Calculated properties

We ran r2SCAN meta-GGA on monoclinic SnGe5SeTe5 (Cm, no. 8) (remark: doubtful) and found that its electron effective mass m* is 0.18 m_e.
When orthorhombic K2CdSiTe4 (Fmm2, no. 42) is calculated with GGA-PBEsol, the electron effective mass m* is 0.42 m_e.
When tetragonal Sr4Sn3O10 (I4/mmm, no. 139) (+0.8% biaxial strain in the (100) plane) is calculated with GGA-PBEsol, the electron effective mass m* is 0.29 m_e.
We ran GGA-PBEsol on KAu2P (I-42d) (+0.75% biaxial strain in the (001) plane) and found that its electron effective mass m* is 0.12 m_e.
When chalcopyrite silver gallium selenide (I-42d, no. 122) (+2.25% shear strain between [110] and [001]) is calculated with GGA-PBEsol (remark: doubtful: the gap is so narrow that the bands may be inverted), the electron effective mass m* is 0.04 m_e.
We ran HISS on double perovskite strontium aluminum niobate (+2.25% biaxial strain in the (111) plane) (remark: doubtful: the result may have an error that comes from the set-up or the analysis) and found that its electron effective mass m* is 0.89 m_e.
We ran rVV10 on C4H8Cl2N8Zn (P21/c) (at 6 GPa) and found that its electron effective mass m* is 2.02 m_e.
When Rb3CsAg2Bi2 (Pm) is calculated with rMS-RPBEl, the electron effective mass m* is 0.20 m_e.
When HgGa2SSe3 (P1) is calculated with mBJ, the electron effective mass m* is 0.21 m_e.
We ran r2SCAN meta-GGA on monoclinic SrGaTaO5 (C2/c, no. 15) (-1.5% uniaxial strain along [010]) and found that its electron effective mass m* is 0.76 m_e.
We ran r2SCAN+D3(BJ) on C2H10N2OSe3W (P21/c) (on the lattice of C2H10N2OS3W) (remark: doubtful: two programs disagree under rVV10) and found that its electron effective mass m* is 3.05 m_e.
We ran LMBJ on AgZn2GaS2Se2 (Cm) and found that its electron effective mass m* is 0.30 m_e.
When tetragonal Hg2SiSe4 (I-42m, no. 121) is calculated with r2SCAN meta-GGA, the electron effective mass m* is 0.14 m_e.
We ran MS0 on trigonal TiW2S8 (P-3m1, no. 164) and found that its electron effective mass m* is 1.03 m_e.
When SBr3 (Cm) is calculated with GLLB-SC (remark: doubtful), the electron effective mass m* is 2.32 m_e.
We ran r2SCAN meta-GGA on trigonal ordered Si0.5Sn0.5 (P3m1, no. 156) and found that its electron effective mass m* is 0.14 m_e.
When rhombohedral InBiSe2 (R3m, no. 160) is calculated with TASK, the electron effective mass m* is 0.27 m_e.
When tetragonal BaMgSbH (P4/nmm, no. 129) is calculated with SCAN+rVV10, the electron effective mass m* is 0.43 m_e.
We ran r2SCAN meta-GGA on trigonal BaGe2Te3 (P-3m1, no. 164) (on the lattice of BaSn2Te3) and found that its electron effective mass m* is 0.25 m_e.
When cubic NiHgC6N6 (Fm-3m, no. 225) is calculated with HSE06 hybrid DFT, the electron effective mass m* is 1.48 m_e.
When KSnSb (P63mc) is calculated with DFT-LDA (remark: doubtful: the gap is so narrow that the bands may be inverted), the electron effective mass m* is 0.24 m_e.
When monoclinic Nb3VS10 (Pm, no. 6) is calculated with HISS, the electron effective mass m* is 0.89 m_e.
We ran r2SCAN meta-GGA on monoclinic ordered MoTe1.75Se0.25 (Cm, no. 8) (-3.6% biaxial strain in the (100) plane, other dimensions held) (remark: doubtful) and found that its electron effective mass m* is 0.42 m_e.
When KGaSiS4 (C2) is calculated with r2SCAN meta-GGA (remark: doubtful), the electron effective mass m* is 1.11 m_e.